Simulation summary

* BeZn3S2TeSe (Amm2): HSE06 calculated band gap 2.5 eV
* Nb$_2$TiAlC$_2$ (P6$_3$mc, #186): PBEsol density of states within about 0.4 eV of the Fermi level 0.318 states/eV per atom, shear modulus (Hill average) 142.6 GPa, Young's modulus (Hill average) 342.9 GPa, elastic constant C11 392.6 GPa, elastic constant C12 88.56 GPa, elastic constant C13 112.0 GPa
* NaLiPbGeS$_4$ (I-4, #82): HSE06 calculated band gap 3.1 eV
* Bi3S3O2 (I4/mmm), +0.8% biaxial strain in the (001) plane: PET-OMat-S+D3(BJ) (machine-learned potential) energy relative to the unstrained cell 1.514 meV/atom, mean in-plane stress, positive in tension 1.496 GPa